At the DFT-PBEsol level, BaSrRu2O6 (space group Amm2, #38) shows a calculated E_gap of 0.0 eV.